DFT (PBEsol) gives interstitial Au in diamond cubic Si (space group Fd-3m) (charge +1) (remark: from a small supercell, whose images affect the defect strongly; rough, as an atom is too loosely held to be harmonic) a stretching force constant between Au and Si (the 6 nearest Si) of 5.9 eV/Å².